Computed values

Ba-Pd-Bi compound BaPd2Bi2 (P4/nmm, no. 129)
functional: r²SCAN+rVV10
wavelength of the dip in R(λ): 510 nm
reflectance at the dip: 27 %

Mg-Cu compound MgCu5 (C2/m, no. 12)
functional: DFT-r2SCAN
wavelength of the dip in R(λ): 400 nm
reflectance at the dip: 43 %

Nd-Bi compound Nd5Bi3 (P63/mcm, no. 193)
functional: r²SCAN+rVV10
wavelength of the dip in R(λ): 540 nm
reflectance at the dip: 36 %

LaScAu4 (P4/mmm)
functional: DFT-r2SCAN
wavelength of the dip in R(λ): 580 nm
reflectance at the dip: 43 %

Ni-Ir-Ga-Al compound NiIrGaAl (P4mm, no. 99)
functional: DFT-r2SCAN
wavelength of the dip in R(λ): 470 nm
reflectance at the dip: 37 %

TbFe4P12 (Im-3)
functional: DFT-r2SCAN
wavelength of the dip in R(λ): 480 nm
reflectance at the dip: 44 %

Ca2Ag3Sn (Fmmm)
functional: DFT-r2SCAN
wavelength of the dip in R(λ): 540 nm
reflectance at the dip: 57 %

Ni-Ru-Pd-Al compound Ni2RuPdAl4 (R-3m, no. 166)
functional: DFT-r2SCAN
wavelength of the dip in R(λ): 400 nm
reflectance at the dip: 34 %